Computed values

[TASK] interstitial H near the interface of SiO2 on Si(111), 5.3 Å into the amorphous SiO2 from interface 2, bonded to 1 O at charge +1, bonded to 1 Si at charge -1 (remark: one site in one model; one charge is only metastable; the same calculation in HSE06 missed its lab check): E(+1/0) − EV, with EV of Si = 1.17 eV
[r2SCAN+rVV10] bare TiN(100), C atom (bonded to H, N and 2 C; one of 2 alike) of intact adsorbed SiH3(NiPr2), coverage 0.86 per nm²: C–H bond length = 1.09 angstrom, C–N bond length = 1.49 angstrom, C-C bond distance = 1.53 angstrom, vertical offset Δz from the highest non-H atom of the pre-adsorption surface = 3.1 angstrom
[r2SCAN+rVV10] freestanding (001)-oriented film of θ-phase Al2O3 (C2/m, 6 cation layers thick), clean surfaces, biaxial strain ε = -2%, indices of the 11.8 × 2.9 × 5.6 Å bulk cell (remark: not checked against measurements): surface energy γ (mean of both faces, relative to the equally strained crystal) = 2.5 J/m^2, energy relative to the bulk α (corundum, R-3c) phase without strain = 532.1 meV per cation, energy of the equally strained crystal that it was cut from relative to the bulk α (corundum, R-3c) phase without strain = 101.8 meV per cation, vacuum-level difference ΔE_vac between the two sides (absolute value) = 0.00 eV
[r2SCAN+rVV10] one Ti atom on free-standing monolayer 1T-TiS2 with two S vacancies, one in each face and as close as they can be (remark: not checked against measurements; the empty opening is metastable; a trap on the path costs more to leave): penetration barrier through the sheet from the landing site = 0.71 eV
[r²SCAN] an O vacancy near the interface of amorphous SiO2 on amorphous InGaZnO4 (model 2), 5.4 Å into the amorphous SiO2 from interface 1, total charge 0, reaction: Si-Si + a free H atom → Si• + H-Si, or a bridge of H (remark: one path at one site in one model; a doubtful saddle; no saddle lies above both ends; not checked against measurements): energy of the transition state relative to the neutral site alone and a free H atom = 0.03 eV
[r2SCAN+rVV10] H-terminated Ge(111) (one H per surface Ge atom), etch step (*Ge)SiHF2 + H2O(g) → *GeH + SiHF2(OH)(g) (H2O breaking the last Si-Ge back bond), simulation cell of 1.25 nm²: ZPE correction to the activation energy from the adsorbed state = -0.04 eV, ZPE(TS) − ZPE(separated reactants) = 0.05 eV, change in zero-point energy upon adsorption, before reaction = 0.08 eV, zero-point contribution to ΔE_rxn from separated reactants to separated products = -0.02 eV
[CCSD(T)//ωB97X-D3(BJ)] electron-induced loss of a singly charged oxygen cation from gas-phase SO2H2 leaving neutral S(O)H2 and 2 free electrons (remark: not checked against measurements): 0 K thermochemical threshold energy = 17.84 eV
[rev-vdW-DF2] Mo(CH3C(CH2)(CH3)N)((CH3)3CN)Cl2 adsorbed on Mo(110) precovered with 6.8 N per nm², 1.75 nm² cell (remark: the surface itself rearranges; the layer rearranges into a higher form than its reference, and a lower one may exist): q_Bader(ads) = -2.01 e, work function change upon adsorption, ΔΦ = -0.89 eV, highest harmonic vibrational frequency of the adsorbate = 3033 cm^-1
[r²SCAN] a-InGaZnO (In:Ga:Zn = 2:1:3), O atom (bonded to 1 Ga and 2 Zn; to 1 Ga and 3 Zn without the defect; 1.47 Å from the defect) at interstitial H (charge +1; as a hydroxyl; nearest metals Zn at 2.3 Å, Zn at 2.3 Å, Zn at 2.7 Å, Zn at 2.7 Å and Ga at 2.8 Å) (remark: such values missed their lab check; a learned potential made the glass): ¹⁷O NMR quadrupolar coupling parameter C_Q = 4.35 MHz, η (EFG) = 0.84
[r2SCAN+rVV10] polar o-ZrO2 with 6.25% of the cations replaced by Er and 1.56% of the O sites left vacant as compensation, (001) film, 0% biaxial strain, one Zr30Er2O63 SQS: mean Born charge of erbium = 3.94 e, mean Born charge of zirconium = 5.34 e, mean Born charge of oxygen = -2.67 e
[r2SCAN+rVV10] p-OSG (SiCOH) with 2 CH3 per 3 Si (cell composition Si27C18O45H54), one He atom, most favorable site in one cell, center to nearest glass atom 2.74 Å before insertion, shortest contact after insertion 2.78 Å for He–H, no thermal motion (remark: the glass is a bond-switching model): Bader atomic charge Q(He) = -0.01 e, maximum atomic displacement of the glass = 0.05 angstrom, distortion energy of the glass matrix = 0.00 eV
[PBEsol + Boltzmann transport] hcp Ru(11-20) with one adsorbed Cl atom per cell, 80 Å² surface cell (remark: the same calculation in r2SCAN missed its lab check): 1 − p, with p the Fuchs specularity parameter (0 for specular reflection) = 0.723, dρ/d(1/t) per surface in the thick-film limit, averaged over transport directions = 5.59 μΩ cm nm, Δρ·d per surface, thick-film limit, I ∥ [0001] = 3.01 μΩ cm nm, Δρ·d per surface, thick-film limit, I ∥ [1-100] = 8.17 μΩ cm nm, diffuse electron scattering cross section per defect = 8.4 Å², Δ(ρt) relative to the clean surface, per defect per nm² = 0.65 μΩ cm nm
[rev-vdW-DF2] the reaction Ru(Me-amd)2(CO)2* → Ru(Me-amd)(CO)2* + Me-amd* on Al-terminated RuAl(100), Me-amd: N,N'-dimethylacetamidinate (remark: this method puts whole depositions too far uphill): reaction energy with each species adsorbed separately = -3.64 eV
[rev-vdW-DF2] sublimation 1/2 Mo2(iPr-amd)2(OAc)2(s) → MoC10H20N2O2(g), crystal of discrete molecules packed in P-1, 1 f.u. in the primitive cell (remark: this method missed its lab check on differences between like compounds; this functional's sublimation energies depend on the pseudopotentials): E_sub (no ZPE or thermal corrections) = 414.2 kJ/mol, estimated sublimation enthalpy ΔH_sub at 298 K (static ΔE_sub − 2RT) = 409.3 kJ/mol
[B2GP-PLYP-D3(BJ)//ωB97X-D3(BJ)] the gas-phase dissociation SiHCl3 → SiHCl2 + Cl (remark: not checked against measurements): D_0 = 4.65 eV
[r2SCAN+rVV10] clean copper (111) surface, reaction [C4H4N]* + Hf(NMe2)4 → NMe2* + [C4H4N]Hf(NMe2)3* (Hf(NMe2)4 = tetrakis(dimethylamido)hafnium) at a full inhibitor layer of pyrrole (bound by pyrrole → C4H4N* + ½ H2; 4.0 per nm²), A = 1.48 nm² per cell: Bader charge of the reacting Cu atom at the transition state = 0.24 e, Bader charge of the reacting Hf atom at the transition state = 2.42 e
[a collision-limit estimate on PBE0-D3(BJ)] gas-phase reaction Rh(iPr-amd)(cod) → Rh(iPr-amd) + cod, cod: 1,5-cyclooctadiene, iPr-amd: N,N'-diisopropylacetamidinato (remark: not checked against measurements; the functionals disagree widely; a ground state's spin is unsure): common logarithm of an upper bound on the high-pressure-limit rate constant in s⁻¹ at 200 °C = -18.5, common logarithm of an upper bound on the high-pressure-limit rate constant in s⁻¹ at 300 °C = -11.6, common logarithm of an upper bound on the high-pressure-limit rate constant in s⁻¹ at 400 °C = -6.8
[transition-state theory on rev-vdW-DF2//r2SCAN+rVV10] clean tungsten (110) surface, reaction HfCp(NMe2)3 → C11H22HfN3* + H* (by C-H scission; HfCp(NMe2)3 = (cyclopentadienyl)tris(dimethylamido)hafnium) at a full inhibitor layer of octylphosphonic acid (bound by OctPO3H2 → PC8H18O3* + ½ H2; 5.4 per nm²), A = 1.48 nm², P = 10 Pa (remark: not checked against measurements; a surface atom is drawn up, over an unknown barrier; from a constrained structure, not a true saddle; with estimated vibrations): log10 of the rate constant from the adsorbed state in s⁻¹ at 250 °C = -100.7
[rev-vdW-DF2] solid HfSn(OtBu)6, molecules packed in space group P3, Z(primitive) = 3: minimum intermolecular Sn–C distance = 4.31 angstrom
[r²SCAN] a-InGaZnO (In:Ga:Zn = 4:2:3), 96 O atoms, melt-quench model no. 5, without defects (remark: such values missed their lab check; a learned potential made the glass): site-averaged absolute value of C_Q for ¹⁷O (all O sites) = 3.37 MHz, average absolute nuclear quadrupole coupling constant (C_Q) of ¹⁷O for the 42 sites with 3-fold metal coordination = 4.58 MHz, average absolute nuclear quadrupole coupling constant (C_Q) of ¹⁷O for the 53 sites with 4-fold metal coordination = 2.43 MHz
[RPBE//r2SCAN+rVV10] NiCl2 bulk phase (space group R-3m), etch reaction NiCl2(s) + en(g) → NiCl2(en)(g) (en = ethylenediamine) (remark: only r2SCAN+rVV10 has a lab check's verdict): overall reaction energy per removed atom = -0.54 eV
[r2SCAN with HSE06 band edges] baddeleyite (ZrO2), Rh-for-Zr substitution (RhZr) (remark: less sure for a partly filled d or f shell; the host's gap may be too narrow): (2+/+) double donor level above the valence band = 0.72 eV, (2+/+) double donor level below the conduction band = 4.49 eV, (+/0) donor level above the valence band = 1.29 eV, (+/0) donor level below the conduction band = 3.91 eV, (0/-) acceptor level above the valence band = 2.01 eV, (0/-) acceptor level below the conduction band = 3.20 eV
[r2SCAN+rVV10] initially bare Ir(111), after adsorbing 1.3 Br per nm², 0.76 nm² cell (remark: from a provisional projection): mean ICOHP per Br–Ir bond for Br adsorbed in an fcc hollow and coordinated to 3 Ir = -1.75 eV, bond order (ICOBI) averaged over the bonds from added Br in a face-centred cubic (fcc) hollow to its 3 Ir neighbours = 0.28
[BEEF-vdW on rescaled rev-vdW-DF2 geometries] Al in place of one Rh atom 2.3 Å below the Al/Rh-terminated RhAl(110) surface (remark: the same calculation in rev-vdW-DF2 missed its lab check on pure metals; reference state: run without spin, though it may be magnetic): impurity segregation energy, E(this site) − E(same site type 4.3 Å deep) = -0.70 eV
[HSE06-D3(BJ)//r2SCAN+rVV10 with a ωB97M-V cluster correction] Br-covered Si(111), reaction H(g) + Br* → HBr(g) (abstraction by a radical) at a surface Si atom, 1.15 nm² cell (remark: not checked against measurements): energy change on going from the separated reactants to the separated products = -0.31 eV, energy of the adsorbed products relative to the separated reactants, before desorption = -0.63 eV, desorption energy E_des (gaseous product) = 0.32 eV
[DD-PBE0 on r2SCAN+rVV10 geometries] rutile TiO2 with 2 Ti replaced by Gd and 1 oxygen vacancy in a supercell of 16 formula units, space group P1, fully optimized lattice, most stable atomic arrangement found (remark: not checked against measurements; the rutile cell is partly reconstructed; the rutile cell can't hold a distortion that may lower it; 4f levels left out): calculated band-gap energy = 3.6 eV
[r2SCAN+rVV10] Pt(111), with a quarter layer of O in fcc hollows (2×2), reaction Ru(dmbd)(CO)3 → C9H9O3Ru* + H* (dissociative adsorption; dmbd = 2,3-dimethylbutadiene), A = 1.07 nm² per surface cell (remark: not checked against measurements): energy of adsorption before reaction, with negative values for bound states = -1.73 eV
[r2SCAN-D4/SMD//B3LYP-D4 with 12 explicit outer waters] aqueous equilibrium [Co(H2O)6]³⁺ + C6H5O7³⁻ ⇌ [Co(C6H5O7)(H2O)3] + 3 H2O, ligand, in any protonation state: citrate (remark: the same calculation in ωB97M-V/SMD missed its lab check; the method's mean absolute error on like measurements is 1.9 log units): binding constant expressed as log10 K at 25 °C = 26.1
[transition-state theory on r2SCAN+rVV10] AlF3/α-AlF3(01-12) with one AlF3 unit added, ligand transfer F* + Si(CH3)4 → CH3* + SiF(CH3)3, which hands CH3 to the added Al atom (originally bonded to 5 F), surface area of 1.92 nm² per cell (remark: this method missed its lab check on barriers; a higher saddle may lie on the way; the barrier may be largely the molecule's release from another site): base-10 logarithm of the forward rate constant in s⁻¹ at 150 °C, with the adsorbed state as the initial state = -4.9, base-10 logarithm of the forward rate constant in s⁻¹ at 250 °C, with the adsorbed state as the initial state = -1.4, base-10 logarithm of the forward rate constant in s⁻¹ at 350 °C, with the adsorbed state as the initial state = 1.0
[r²SCAN] a-InGaZnO (In:Ga:Zn = 2:1:2), Zn atom (bonded to 4 O; 3.37 Å from the defect) at interstitial H (charge -1; as H on metal; nearest metals Zn at 1.8 Å, In at 1.9 Å, Zn at 2.4 Å, In at 3.3 Å and Zn at 3.4 Å) (remark: not checked against measurements; a learned potential made the glass; usually not the lowest form at this charge; without the cell's charged background, about 0.2 eV higher per unit of positive charge; with the core hole its sign may differ): initial-state Zn 1s core-level shift (CLS) from the mean Zn binding energy in the defect-free film = 0.11 eV, initial-state Zn 1s core-level binding energy shift relative to the same atom in the defect-free structure = 0.02 eV
[HSE06] monoclinic (P21/c) Hf0.5Zr0.5O2 with Ga on 12.5% of the cation sites and Ta on 12.5% of the cation sites, stress-free, one quasi-random Hf12Zr12Ga4Ta4O64 cell (remark: not checked against measurements): smallest pseudocubic lattice constant = 5.088 angstrom, intermediate edge length of the pseudocubic cell = 5.099 angstrom, largest pseudocubic lattice parameter = 5.315 angstrom
[r2SCAN+rVV10] polar orthorhombic (Pca21) HfO2 with Gd on 12.5% of the cation sites, Si on 6.25% of the cation sites and compensating vacancies on 3.12% of the O sites, stress-free, one quasi-random Hf26Gd4Si2O62 cell (remark: the polar phase is strongly distorted; functionals disagree widely): orientationally averaged static dielectric constant, clamped cell = 34.7, εaa(0) at fixed strain, a being the long axis = 19.0, κ along b (static, fixed strain) = 33.7, static dielectric tensor component ε33 at fixed strain, with 3 along the polar axis c = 51.3